{"compound": "wurtzite GaAs", "space_group": "P63mc", "system": "neutral Ga vacancy, 36-atom cell, As-rich", "method": "DFT-PBEsol", "E_form [eV]": 2.51}
{"compound": "NbSnS3Se", "space_group": "P3m1", "system": "neutral Nb interstitial, 24-atom cell, from the pure elements", "method": "PBE+D3(BJ)", "E_form [eV]": -0.31}